When tetragonal KAuS2 [P4/mbm] is calculated with r2SCAN+rVV10, the quadrupole coupling size (Au) is 307 MHz and the highest NQR line (Au) is 159 MHz. We ran r2SCAN meta-GGA on orthorhombic LaIrGa [Pnma] and found that its quadrupole coupling size (Ir) is 614 MHz and its highest NQR line (Ir) is 310 MHz. When rhombohedral Ca2Au6Zn3 [R-3c] is calculated with r2SCAN meta-GGA, the quadrupole coupling size (Au) is 221 MHz and the highest NQR line (Au) is 119 MHz. We ran r2SCAN+rVV10 on SrAu2Bi4 [Cmmm] and found that its quadrupole coupling size (Au) is 190 MHz and its highest NQR line (Au) is 95.2 MHz.